Simulation summary

We ran GGA-PBEsol on intermetallic Pd9InSn2 in P4/mmm, #123 and found that its mean density of states in a window of roughly ±0.4 eV centred on EF is 0.625 states/eV per atom.

We ran GGA-PBEsol on Mn5B2Sn in I4/mcm and found that its mean density of states in a window of roughly ±0.4 eV centred on EF is 0.829 states/eV per atom, its spin polarization ratio near the Fermi energy is 7.84 % and its maximum site-projected spin moment is 1.676 μB.

When Nb4Co3Ni3Cu2 in Pm (-0.8% biaxial strain in the (001) plane) is calculated with HSE (remark: doubtful: this method may have relaxed the cell to another structure than the given one), the mean density of states in a window of roughly ±0.4 eV centred on EF is 0.785 states/eV per atom.

We ran HISS on IrCo2AgAl4 in C2 and found that its mean density of states in a window of roughly ±0.4 eV centred on EF is 0.289 states/eV per atom.